Calculated properties

Neutral $\mathrm{V_{Ti}}$ (next to 6 N) in Ti$_{2}$Nb$_{4}$CN$_{5}$ (space group P1, No. 1) (36-atom cell, μ$_{i}$ = μ$_{i}$(pure element)) was studied in r²SCAN, where its formation enthalpy equals 2.1 eV.
Within TASK, Ga2Al3PSb3As (space group C2) is found to have an orientationally averaged effective hole mass (harmonic average) of 0.214 m0.
InZnBr$_{3}$ (space group P1, No. 1) was studied in TPSSh, where its calculated widest DOS gap near the Fermi level E$_{F}$ equals 3.351 eV and its calculated occupied-unoccupied gap equals 3.351 eV.
Within HSE, the (001) face of Ti$_{5}$In$_{6}$ (space group Immm, No. 71) (13.2 Å thick layer) is found to have a work function of 3.9 eV.
$\mathrm{Na_{Hf}}$ in HfMoCr$_{4}$ (space group F$\bar{4}$3m, No. 216) (substituted fraction x = 1/4) was studied in optB86b-vdW, where its N(E) within ~0.4 eV of E$_{F}$ equals 0.865 states/eV per atom.
Within r²SCAN, Sc3In2Te6 (space group C2/m) is found to have a N(E) within ~0.4 eV of E$_{F}$ of 0.253 states/eV per atom.
The (100) face of FeAuZn (space group P4/nmm, No. 129) (11.8 Å thick layer) was studied in r²SCAN, where its E$_{surf}$ equals 1.4 J/m².
Within HISS+SOC, the (100) face of BaMg$_{2}$As$_{2}$ (space group I4/mmm, No. 139) (12.9 Å thick layer) is found to have an electron affinity of 3.2 eV.
Within HSE, $\mathrm{Mg_{Mn}}$ in Hf$_{2}$Mn$_{3}$Fe (space group R$\bar{3}$m, No. 166) (substituted fraction x = 1/12) is found to have a N(E) within ~0.4 eV of E$_{F}$ of 0.438 states/eV per atom, a spin polarization near the Fermi level of -12.81 %, a total magnetization of the cell of 34.87 μB and a largest local spin magnetic moment μ$_{spin}$ of 3.343 μB.
The (100) face of NbCoAl (space group Pnma, No. 62) (12.1 Å thick layer) was studied in r²SCAN, where its N(E) within ~0.2 eV of E$_{F}$ equals 0.848 states/eV per atom.
$\mathrm{Cl_{O}}$ (next to 2 Bi and 1 In) in InBiO$_{4}$ (space group Cmmm, No. 65) (substituted fraction x = 1/16) was studied in DFT-LDA, where its calculated widest DOS gap near the Fermi level E$_{F}$ equals 1.016 eV and its calculated occupied-unoccupied gap equals 0.000 eV.
Within GGA-PBEsol, Br2 Cl4 Cs2 Ir1 (space group I4/mmm) (remark: without LO-TO splitting) is found to have a highest Γ-point phonon frequency of 322 cm⁻¹.
LaAgSeTe (space group R$\bar{3}$m, No. 166) was studied in HSE, where its formation energy from the elements equals -1.4 eV atom⁻¹.
W$_{2}$Cr (space group I4/mmm, No. 139) was studied in r²SCAN, where its calculated band gap E$_{g}$ equals 0.0 eV.
The (11$\bar{2}$0) face of CaScCu$_{2}$Ga$_{2}$ (space group P$\bar{3}$m1, No. 164) (6.4 Å thick layer) was studied in HSE, where its N(E) within ~0.2 eV of E$_{F}$ equals 0.530 states/eV per atom.
Within DFT-LDA, the (100) surface of Rh3Al (space group I4/mmm) (7.6 Å film) is found to have a N(E) within ~0.2 eV of E$_{F}$ of 1.122 states/eV per atom.
$\mathrm{Sn_{Ge}}$ in Sc$_{4}$Ge$_{2}$O (space group I4/mmm, No. 139) (substituted fraction x = 1/10) was studied in PET-OMAD-S (machine-learned potential), where its substitution energy E$_{sub}$ equals 0.4 eV.
Within r²SCAN+SOC, the (10$\bar{1}$0) face of LaIr$_{2}$PdAl$_{4}$ (space group R$\bar{3}$m, No. 166) (6.1 Å thick layer) is found to have a N(E) within ~0.2 eV of E$_{F}$ of 0.554 states/eV per atom.
Within WC, $\mathrm{S_{B}}$ (7-fold site) in α-B (8.33% S doping) is found to have a calculated widest DOS gap near the Fermi level E$_{F}$ of 0.599 eV and a calculated occupied-unoccupied gap of 0.000 eV. Experiment gives undoped B (phase not stated) a band gap of 1.5 eV (approximate).
Within HSE, the (100) face of TiVAs (space group P4/nmm, No. 129) (8.9 Å thick layer) is found to have a N(E) within ~0.2 eV of E$_{F}$ of 0.408 states/eV per atom.
Within HSE, Al substituting for Mn in HMnNiO3 (space group Cmc21) (1 in 4) is found to have a substitution energy E$_{sub}$ of -2.8 eV.
$\mathrm{Ga_{Pt}}$ in Ru$_{3}$Pt$_{2}$ (space group I4/mmm, No. 139) (substituted fraction x = 1/10) was studied in DFT-LDA (remark: doubtful: it includes the strain energy of another functional's geometry), where its substitution energy E$_{sub}$ equals -0.5 eV.
Within HSE03, the (001) face of AlSiP$_{3}$ (space group Pnma, No. 62) (6.1 Å thick layer) is found to have a VBM depth below vacuum of 5.4 eV.
Within HISS, an atomically thin sheet of MnS$_{2}$O$_{6}$F$_{2}$ (space group P$\bar{3}$, No. 147) (number of layers: 1) is found to have an orientationally averaged effective hole mass (harmonic average) of 2.556 m0 and a largest local spin magnetic moment μ$_{spin}$ of 4.500 μB.
The (110) face of Mg$_{8}$La (space group I4/mmm, No. 139) (20.3 Å thick layer) was studied in HSEsol, where its work function equals 3.4 eV.
Within TASK, neutral $\mathrm{V_{S}}$ (next to 2 Cd and 2 Zn) in CdZn$_{3}$S$_{2}$Te$_{2}$ (space group Pm, No. 6) (32-site supercell) is found to have a calculated widest DOS gap near the Fermi level E$_{F}$ of 1.529 eV and a calculated occupied-unoccupied gap of 1.529 eV.
The (100) surface of Ta7Mo (space group I4/mmm) (4.6 Å film) was studied in GGA-PBEsol, where its work function equals 4.6 eV.
Within HSE, $\mathrm{Al_{Ga}}$ in Nb$_{2}$GaC MAX phase (space group P6$_{3}$/mmc, No. 194) (substituted fraction x = 1/8) is found to have a substitution energy E$_{sub}$ of 0.1 eV.
Ba$_{2}$CaB$_{2}$S$_{6}$ (space group C2/m, No. 12) was studied in r²SCAN, where its cell volume per atom equals 24 Å³ per atom.
Neutral $\mathrm{Co_{Ni}}$ in Co$_{2}$Pt$_{3}$Ni (space group P$\bar{3}$, No. 147) (36-atom cell, μ$_{i}$ = μ$_{i}$(pure element)) was studied in GGA-PBEsol, where its formation enthalpy equals 0.0 eV.
The (100) face of LuVO$_{3}$ perovskite (8.3 Å thick layer) was studied in HSE, where its mean distance to the closest neighbouring atom equals 1.991 Å, its film thickness (nucleus to nucleus) equals 7.294 Å and its minimum interatomic distance equals 1.863 Å.
Within MACE-MPA-0 (machine-learned potential), Sc$_{3}$S$_{2}$ (space group R$\bar{3}$m, No. 166) is found to have a formation energy from the elements of -1.5 eV atom⁻¹.